Y$_3$PdCd$_2$ (P4/mmm, no. 123)
functional: r2SCAN
reflectance at 589 nm: 45.17 %
refractive index at 589 nm: 2.293
extinction coefficient at 589 nm: 2.425
refractive index at 193 nm: 1.127
extinction coefficient at 193 nm: 2.033

Ba$_3$In$_2$O$_6$ (I4/mmm, no. 139), (001)-plane biaxial strain: -0.8%
functional: HSE06
remark: doubtful
reflectance at 589 nm: 11.63 %

GeSiO3 (Pm-3m), on the lattice of GeTiO3
functional: HSE06+BSE
reflectance at 589 nm: 21.69 %
refractive index at 589 nm: 2.743

TaAs2 (C2/m)
functional: PBEsol
reflectance at 589 nm: 48.98 %
refractive index at 589 nm: 4.839
extinction coefficient at 589 nm: 1.961
refractive index at 193 nm: 1.715
extinction coefficient at 193 nm: 2.714

Ti2WMoS8 (Pmm2)
functional: rMS-RPBEl
reflectance at 589 nm: 32.75 %
refractive index at 589 nm: 3.528
refractive index at 193 nm: 1.578
extinction coefficient at 193 nm: 2.103

TaMoN (P4/nmm)
functional: PBEsol
remark: doubtful: two programs disagree under PBEsol
reflectance at 589 nm: 46.17 %
extinction coefficient at 589 nm: 2.390
extinction coefficient at 193 nm: 2.346

Cr$_3$Ni (Pm$\bar{3}$n, no. 223)
functional: r2SCAN
reflectance at 589 nm: 71.12 %
refractive index at 589 nm: 3.530
extinction coefficient at 589 nm: 5.326
refractive index at 193 nm: 0.828
extinction coefficient at 193 nm: 2.438

In$_2$B$_2$Al$_3$As$_7$ (R3m, no. 160), (0001) in-plane biaxial strain of -3%, no out-of-plane cell relaxation
functional: r2SCAN
reflectance at 589 nm: 31.68 %
refractive index at 589 nm: 3.544
extinction coefficient at 589 nm: 0.323
refractive index at 193 nm: 1.492
extinction coefficient at 193 nm: 2.842